Al(CH3CH(CH2)CH3)2I adsorbed on Al/Cu-terminated η2-CuAl(001) (axes b < c < a) was studied in rev-vdW-DF2, where its shortest bond from adsorbate Al to surface Cu equals 2.36 Å, its shortest bond from adsorbate Al to surface Al equals 2.71 Å, its shortest bond from adsorbate C to surface Al equals 2.15 Å, its shortest bond from adsorbate I to surface Al equals 2.81 Å, its longest Al-C bond length within the adsorbate equals 2.35 Å and its longest C-C bond length within the adsorbate equals 1.55 Å.
AlH(hfac) adsorbed on Al/Cu-terminated θ-CuAl2(101) (hfac: hexafluoroacetylacetonate) was studied in rev-vdW-DF2, where its shortest bond from adsorbate Al to surface Cu equals 2.40 Å, its shortest bond from adsorbate Al to surface Al equals 2.95 Å, its shortest bond from adsorbate O to surface Al equals 1.96 Å, its shortest bond from adsorbate C to surface Al equals 2.14 Å, its Al-H bond length within the adsorbate equals 1.58 Å and its longest Al-O bond length within the adsorbate equals 1.88 Å.